Simulation summary

Q: What does r2SCAN ΔSCF on r2SCAN+rVV10 geometries give for a C atom (in a molecule with no bond to the surface; bonded to 3 H and N) of intact adsorbed MeNH2 on am-SiO$_{2}$ with a surface OH concentration of 4.1 per nm² (θ = 0.69 nm⁻²) (remark: its lab check passed, but had no case like this; one small patch, and a learned potential made the glass; the surface is metastable, as it has a lower form)?
A: The C 1s BE (vs. E$_{vac}$ of the adsorbate-free surface, one-point calibration to experiment) is 291.74 eV.

Q: What does DD-PBE0 on HSE06 geometries give for a defect pair of a Lu-on-Hf substitution and a W-on-Hf substitution in monoclinic HfO$_{2}$ (charge 0, spin 1/2, about C1 symmetry, nucleus: Lu with 7 O at 2.14 to 2.33 Å, part of the defect, 3.3 Å from the atom with the most spin)?
A: The Voronoi atomic spin population ρ is 0.001 electrons.

Task: estimate the transition-state theory on HSE06-D3(BJ)//r2SCAN+rVV10 result for the reaction O-H* + AsCl3 → O-AsCl2* + HCl (first ligand exchange) on hydroxylated α-Al2O3(0001), with 15.3 bridging OH per nm² (1.37 nm² cell) (remark: r2SCAN+rVV10 missed its lab check on barriers).
Answer: base-10 logarithm of the forward reaction rate (s⁻¹ per vacant site) for the gaseous reactant at 1 Torr and 400 °C 4.3, decadic logarithm of the unimolecular rate constant (s⁻¹) for reaction of the adsorbed complex at 100 °C 6.8, decadic logarithm of the unimolecular rate constant (s⁻¹) for reaction of the adsorbed complex at 200 °C 7.9, decadic logarithm of the unimolecular rate constant (s⁻¹) for reaction of the adsorbed complex at 300 °C 8.6 and decadic logarithm of the unimolecular rate constant (s⁻¹) for reaction of the adsorbed complex at 400 °C 9.1

Q: What does PBEsol at r2SCAN's lattice give for a defect pair of an Al-on-Ti substitution and a N-on-O substitution in anatase (TiO$_{2}$) (charge state +4, C1 symmetry) (remark: the structure may be metastable in r2SCAN)?
A: The average distance between the defect N atom and 2 neighboring O atoms is 1.269 Å and the average distance between the defect Al atom and 2 neighboring O atoms is 1.767 Å.